DFT results

Pd2PrSi2 (I4/mmm)
functional: HSE06
remark: not the ground state
calculated energy gap: 0.00 eV

(110)-oriented Ni3Co2Fe3 surface (P4mm), slab thickness = 8.6 Å
functional: GGA-PBEsol
calculated energy gap: 0.00 eV

(100)-oriented KHBr2 surface (I4/mcm), slab thickness = 10.9 Å
functional: HSE06
calculated energy gap: 5.60 eV

SnWS4 (Cm), freestanding sheet, 3 monolayers
functional: HSE06
calculated energy gap: 0.00 eV

Nb2YB6, (10-10)-cut slab, ~14 Å slab cut parallel to {11-20} of the hexagonal parent structure, with V occupying the outermost Nb sites
functional: HISS
calculated energy gap: 0.00 eV

ordered PbS0.5Te0.5, freestanding sheet
functional: HSE06@PBE
calculated energy gap: 1.49 eV

SnNbS2Se2 (C2/m), freestanding sheet, 2 monolayers
functional: r²SCAN
calculated energy gap: 0.00 eV

Zr5Ga3, (101) film, about 7 Å thick
functional: LDA
calculated energy gap: 0.00 eV

(110)-oriented Mo2W3Nb surface (Imma), slab thickness = 6.1 Å
functional: r²SCAN+SOC
calculated energy gap: 0.00 eV

(100)-oriented lead dioxide surface (Pnma), slab thickness = 4.1 Å
functional: HSEsol+SOC
calculated energy gap: 1.12 eV
measured: bulk PbO2 (β, P42/mnm): optical gap 1.7 eV

VNbNaScO7 (P1)
functional: mBJ
calculated energy gap: 4.04 eV

Ta8Nb3 (C2/m)
functional: HSE06
calculated energy gap: 0.00 eV

(110)-oriented Ag5Zr3 surface (P4/mmm), slab thickness = 7.1 Å
functional: GGA-PBEsol
calculated energy gap: 0.00 eV

BiHg3AgO6 (R-3c)
functional: GW (G₀W₀@r²SCAN)
calculated energy gap: 1.41 eV

(100)-oriented ZnNbTi2 surface (I4/mmm), slab thickness = 7.9 Å
functional: TM
calculated energy gap: 0.00 eV

(11-20)-oriented SnPb3S3Se surface (R3m), slab thickness = 8.4 Å
functional: HSE06
calculated energy gap: 1.67 eV

(100)-oriented Ga2Ni5Sb surface (I4/mmm), slab thickness = 7.5 Å
functional: HSE06
calculated energy gap: 0.00 eV

(110)-oriented Cu2NiIr surface (P4mm), slab thickness = 3.7 Å
functional: HSE12s
calculated energy gap: 0.00 eV

KCsC2N10O4 (P1)
functional: HSE06
calculated energy gap: 4.40 eV

Zr4N3 (I4/mmm)
functional: HSEsol
calculated energy gap: 0.00 eV

Zr6PdTe2 (P-62m)
functional: GGA-PBEsol
calculated energy gap: 0.00 eV

(100)-oriented NiMgSi surface (P4/nmm), slab thickness = 7.7 Å
functional: MVS
calculated energy gap: 0.00 eV

GaScY, (100)-cut slab, thickness: approx. 8 Å, indexing: ordered cell, substitution: Cd for outermost Ga
functional: SG4
calculated energy gap: 0.00 eV

In2Rh, (10-10)-cut slab, approximately 13 Å thick
functional: HSE12s
calculated energy gap: 0.00 eV

(100)-oriented Zn4Rh2Y surface (P42/mnm), slab thickness = 14.7 Å
functional: HSE06
calculated energy gap: 0.00 eV

Cs2AgCl7 (I4/mmm), (010) surface, 15.1 Å film
functional: HISS
calculated energy gap: 2.20 eV

Li2TlICl2 (I-42m)
functional: HISS
calculated energy gap: 4.20 eV

(010)-oriented Ir2Si surface (Pnma), slab thickness = 8.0 Å
functional: TM
calculated energy gap: 0.00 eV

LuY2Fr3S6 (C2/m)
functional: HSE06
calculated energy gap: 3.02 eV

SnAuAgBaSe4 (C2)
functional: HSE06
calculated energy gap: 1.28 eV

ZnNiBaGe2 (F222)
functional: HSE06
calculated energy gap: 0.00 eV

gallium phosphide (P42/mnm)
functional: TPSS
calculated energy gap: 1.23 eV
measured: GaP (F-43m): band gap 2.24 eV (300 K)